DFT results

compound; system; method; remark; result
surface reaction SiCl₄* → SiCl₃* + Cl* over NiSi(111) (Ni/Si termination) at a Me-amd coverage of 1.9 per nm²; 1.54 nm² cell, Me-amd: N,N'-dimethylacetamidinate; optB88-vdW//rev-vdW-DF2; "the same calculation in rev-vdW-DF2 missed its lab check on clean surfaces' barriers; the search may have missed a lower arrangement of the layer; the saddle is mainly another motion than the bond's breaking"; "activation barrier from the adsorbed reactant 0.59 eV; energy of the transition state relative to the gas-phase reactant -0.13 eV"
W(110) surface carrying 1.2 adsorbed bromine atoms per nm², with no termination before adsorption; reaction Br(g) → Br(surface), cell area 0.85 nm²; rev-vdW-DF2//r2SCAN+rVV10; r2SCAN+rVV10 missed its lab check; mean reaction energy (from zero up to this coverage) -3.88 eV
non-crystalline In-Zn oxide of metal composition In:Zn = 2:1; "O atom (bonded to 2 In and 2 Zn; to 2 In and 1 Zn without the defect; 3.54 Å from the defect) at interstitial H (charge +1; as a hydroxyl; nearest metals Zn at 2.4 Å, In at 2.6 Å, In at 2.8 Å, In at 2.8 Å and In at 3.4 Å)"; HSE06 on r2SCAN geometries; "such values missed their lab check; a learned potential made the glass; includes a lasting rearrangement of the glass"; quadrupole coupling C_Q of ¹⁷O 2.71 MHz
a shorted capacitor of polar (Pca21) Hf0.5Zr0.5O2 (001) on Ti-ended TiN(111) and under Nb-ended NbN(111); 8 cation planes thick, ordered alloy, rock-salt TiN and rock-salt NbN strained to fit the film, abrupt single-domain model, polarization counted from cubic fluorite, polarized toward the top interface, planes counted from the interface that the polarization points away from; r2SCAN+rVV10; "not checked against measurements; an electrode reconstructed"; "density of states at the Fermi level in cation plane 1 0.21 per eV per cation; density of states at the Fermi level in cation plane 2 0.013 per eV per cation; density of states at the Fermi level in cation plane 3 0.0020 per eV per cation; density of states at the Fermi level in cation plane 4 0.00044 per eV per cation; density of states at the Fermi level in cation plane 5 0.0018 per eV per cation; density of states at the Fermi level in cation plane 6 0.019 per eV per cation"
RuF₅* → RuF₄* + F* on Ru(0001) precovered with 11.8 Si/nm²; A = 1.02 nm²; r2SCAN+rVV10//rev-vdW-DF2; "the same calculation in rev-vdW-DF2 missed its lab check on clean surfaces' barriers; the layer has a lower arrangement that the search missed; an earlier saddle may be higher; a reactant or product has no intact minimum; further bonds break past the saddle; it binds differently on the clean surface"; energy of the transition state less that on the clean surface, both relative to the gas -0.95 eV
one adsorbed Pd atom on an Zr(0001) substrate; -; DFT (PBEsol); -; "distance to the nearest Zr atom (at its lowest site) 2.62 Å; height above the clean surface's outermost atom (at its lowest site) 1.81 Å; magnitude of its Hirshfeld spin moment (at its lowest site) 0.00 μB"
non-crystalline AlF₃; ligand transfer F* + Hacac → acac* + HF, which hands acac to a top Al atom (originally bonded to 5 F), cell area 1.39 nm²; HSE06-D3(BJ)//r2SCAN+rVV10; "r2SCAN+rVV10 missed its lab check on barriers; a higher saddle may lie on the way; a lower path may exist; one site of one small amorphous model; the barrier may be largely the molecule's release from another site"; "activation barrier (from the adsorbed state) 1.55 eV; transition-state energy (relative to the separated reactants) -0.53 eV; reverse barrier (from the adsorbed products) 0.57 eV"
amorphous Al2O3 with 7.2 F per nm²; ligand transfer F* + GaCl3 → Cl* + GaFCl2, which hands Cl to a top Al atom (originally bonded to 2 O and 2 F), 1.11 nm² cell; HSE06-D3(BJ)//r2SCAN+rVV10; "r2SCAN+rVV10 missed its lab check on barriers; a higher saddle may lie on the way; a lower path may exist; one patch of a glass that a learned potential made; the surface is metastable, as it has a lower form"; "activation barrier (from the adsorbed state) 1.10 eV; transition-state energy (relative to the separated reactants) -0.49 eV; reverse barrier (from the adsorbed products) 0.03 eV; overall barrier (largest rise from any state to a later one, desorption included) 2.14 eV"
Ti(CH₃)Cl₃* + AlH₂* → Ti(CH₃)Cl₂* + AlH₂Cl* on Al₃Ti(110) (Al termination); -; rev-vdW-DF2; this method puts whole depositions too far uphill; reaction energy (each species adsorbed separately) 0.10 eV
H transport along the symmetric Σ13 (510)[001] tilt grain boundary in bcc Mo; -; DFT (PBEsol); the same calculation in r2SCAN missed its lab check; "energy of the substitutional H above the most stable state of H there 1.35 eV; energy of the interstitial H above the most stable state of H there 0.00 eV"
HCOOH on unpassivated, bare Ni(111); molecular adsorption, coverage 1.20 nm⁻²; r2SCAN+rVV10; this method missed its lab check; adsorption energy (negative if bound) -0.83 eV
Mo substituting for one Ti atom 4.6 Å beneath the Si/Ti-terminated (131) surface of C54 TiSi₂; indexed with a < b < c; BEEF-vdW on rescaled rev-vdW-DF2 geometries; the same calculation in rev-vdW-DF2 missed its lab check on pure metals; substitution energy (Mo taken from solid Mo, Ti returned to solid Ti) 0.13 eV
gas-phase dissociative electron attachment e⁻ + Sn(OH)(iPr-amd) → Sn(OH)⁻ + iPr-amd; iPr-amd: N,N'-diisopropylacetamidinato; PBE0-D3(BJ)//ωB97X-D3(BJ); not checked against measurements; thermochemical threshold energy at 0 K 2.60 eV
β-Si3N4(0001) with 6.0 NH2 and 6.0 NH per nm²; "band of the N-H stretch of hydrogen-bonded NH2 bonded to Si (the higher in wavenumber of 2 such; one mode per cell) at the reacting site before the step N-H* + N-Hf(NH2)3* → (N)2Hf(NH2)2* + NH3 (earlier: HfCl4 binds at N-H and loses Cl as HCl, then NH3 replaces the grafted group's Cl with NH2, releasing HCl (three times)), 1.5 nm² cell"; r2SCAN+rVV10; -; "mean length of the stretching bonds 1.023 Å; Cartesian force constant between the bond's two atoms (along the bond) 37.4 eV/Å²; hydrogen-bond length from H to N 2.16 Å"
InGaZnO₄ (amorphous, surface OH: 6.9 nm⁻²); "band of the bend of OH bonded to Ga (mixed with the bend of OH bonded to two Zn; one mode per cell) at the reacting site before the step O-H* + O-SiH3* → (O)2SiH2* + H2 (earlier: SiH3(NiPr2) binds at O-H and loses NiPr2 as HNiPr2), simulation cell of 1.2 nm²"; rev-vdW-DF2; "such values missed their lab check in r2SCAN+rVV10; one small patch, and a learned potential made the glass"; harmonic wavenumber 825 cm-1
substitutional W on the Si site at the coherent C54 TiSi₂(001)/O-terminated α-quartz SiO₂(0001) interface; area per solute 0.59 nm², commensurate at 1:1 surface cells, twist angle of 0.1°, in-plane strains of -2.9% and -3.4% in SiO₂, lattice axes labelled a < b < c; RPBE; "not checked against measurements; an idealized interface, with no sites tried inside the SiO2"; segregation energy from a substitutional site in bulk TiSi2 (negative if bound) (most stable site) -1.21 eV